First-principles data

1. LiNiFeO₄ (C2/c, monoclinic): r2SCAN+U total magnetic moment per atom 0.00 μB per atom
2. YCu₄P₂ (P4₂/mnm, tetragonal): r2SCAN total magnetic moment per atom 0.00 μB per atom
3. HgC₃N₂H₆Cl₂ (Fddd, orthorhombic): r2SCAN+rVV10 total magnetic moment per atom 0.00 μB per atom
4. Fe4Ta2O9 (P-1): r2SCAN total magnetic moment per atom 0.80 μB per atom
5. LuRhGe (Pnma, orthorhombic): r2SCAN+rVV10 total magnetic moment per atom 0.00 μB per atom
6. Sn₇VO₁₆ (Immm, orthorhombic): r2SCANh (remark: the magnetic order is undecided) total magnetic moment per atom 0.04 μB per atom
7. Heusler Ni₂ZrIn: r2SCAN+rVV10 total magnetic moment per atom 0.00 μB per atom
8. Ga16Sn7OsO32 (Cm): r2SCAN total magnetic moment per atom 0.00 μB per atom